Simulation summary

orthorhombic AlGaN2(010) on a bcc W(100) substrate was studied in r2SCAN+rVV10 (remark: this method missed its lab check), where its bulk static εr of the film material along the surface normal equals 8.62 and its clamped-ion bulk permittivity of the film material in the film thickness direction equals 4.74.